DFT results

Re3B (space group Cmcm) by DFT (PBE) (remark: from a calculation that gave no moduli) → C11 586 GPa, C12 263 GPa, C13 259 GPa, C33 543 GPa, C44 -48.6 GPa, C66 231 GPa